When a nearest-neighbor Zn_Ga–V_N pair in gallium nitride (charge +1, spin 1/2, about Cs symmetry, nucleus: Ga with 4 N at 1.93 to 1.98 Å, 3.07 Å from the atom with the most spin, mean of 2 alike) is calculated with r2SCAN on HSE06 geometries (remark: this charge is never the stable one), the ⁶⁹Ga nuclear quadrupole coupling eQV_zz/h is 9.87 MHz and the spin density integrated over the atom's Voronoi cell is 0.004 electrons.
We ran DD-PBE0 on HSE06 geometries on Be on Ga's site in beta-Ga2O3 (C2/m) (charge 0, spin 1/2, on the Ga site with 4 O at a mean 1.84 Å, about Cs symmetry, nucleus: Ga with 4 O at 1.83 to 1.87 Å, 3.36 Å from the atom with the most spin, mean of 2 alike) and found that its ⁶⁹Ga nuclear quadrupole coupling eQV_zz/h is 22.2 MHz and its spin density integrated over the atom's Voronoi cell is 0.000 electrons.